PBEsol on r2SCAN+rVV10 geometries predicts that a slab model of the tetragonal Hf0.5Zr0.5O2 (112) surface (P42/nmc, free-standing, 8 cation layers) (indexed on a 3.6 × 3.6 × 5.2 Å cell, Hf and Zr in alternate planes, with 2 H2O taken up on each face per 37 Å² cell) (remark: not checked against measurements; it may have no barrier to the lower form; sensitive to the arrangement of H; only metastable) has a magnitude of the vacuum-level step across the film of 0.42 eV.
r2SCAN on r2SCAN+rVV10 geometries gives a free-standing (010) film of 6 cation layers cut from non-polar orthorhombic (Pbcn) ZrO2 (indexed on a 5.0 × 5.6 × 5.2 Å cell, with 2 H2O taken up on each face per 26 Å² cell) (remark: not checked against measurements; the Pbcn crystal isn't quite a minimum; it may have no barrier to the lower form; sensitive to the arrangement of H; only metastable) a magnitude of the vacuum-level step across the film of 0.01 eV.
LDA on r2SCAN+rVV10 geometries predicts that free-standing GeO2(001) (α-PbO2-type parent phase, Pbcn, No. 60, thickness of 6 cation layers) (indexed on a 4.3 × 5.3 × 4.8 Å cell, 2×1 cell, with 2 H2O taken up on each face per 46 Å² cell) (remark: not checked against measurements; sensitive to the arrangement of H) has a magnitude of the vacuum-level step across the film of 0.00 eV.
LDA on r2SCAN+rVV10 geometries predicts that a slab model of the tetragonal HfO2 (001) surface (P42/nmc, free-standing, 2 cation layers) (indexed on a 3.6 × 3.6 × 5.2 Å cell, with 2 H2O taken up on each face per 25 Å² cell) (remark: not checked against measurements; it may have no barrier to the lower form; sensitive to the arrangement of H; only metastable) has a magnitude of the vacuum-level step across the film of 0.44 eV.